Computed values

r2SCAN+rVV10 gives C10H14Cl3NO5 (P21) an average volume per atom of 10.0 A^3/atom.
r²SCAN gives HfWMn4 (F-43m) an average volume per atom of 14.7 A^3/atom.
r²SCAN gives Nb5Rh (Cmmm) an average volume per atom of 17.2 A^3/atom.
r²SCAN predicts that PaS2 (P-62m) has an average volume per atom of 20.9 A^3/atom.
r²SCAN predicts that Ni5Al3Ge2 (Cmcm) has an average volume per atom of 12.7 A^3/atom.
r²SCAN gives ScCu6Ga6 (Immm) an average volume per atom of 13.9 A^3/atom.
r²SCAN predicts that Nb13Ru3 (Amm2) has an average volume per atom of 17.1 A^3/atom.
r²SCAN gives La6Cu5Al (Cmmm) an average volume per atom of 24.7 A^3/atom.